DFT results

Calculations on an isolated neutral N–Hg atom pair (lowest electronic state found, the interaction energy over the bare nuclei's repulsion) with scalar-relativistic r2SCAN (remark: not checked against measurements) yield a screening function φ(1.1 Å) of 0.00524, a screening function φ(1.2 Å) of 0.00352, a screening function φ(1.3 Å) of 0.00232, a screening function φ(1.4 Å) of 0.00151, a screening function φ(1.5 Å) of 0.000967 and a screening function φ(1.6 Å) of 0.000625.
With r2SCAN+rVV10, we obtain for a gain peak (mostly the O-H stretch of hydrogen-bonded OH bonded to two Al; the higher in wavenumber of 2 such) in the infrared difference spectrum (after less before, reacting groups only, field normal to the surface, 20 cm-1 line width) of the step O-H* + Hf(MeCp)2Me(OMe) → O-Hf(MeCp)2(OMe)* + CH4 on hydroxylated α-Al2O3(0001) with a bridging OH density of 15.3 nm⁻² (1.4 nm² cell) (remark: such values missed their lab check in r2SCAN+rVV10; the product may have lower forms) a vibrational frequency in the harmonic approximation of 3702 cm-1.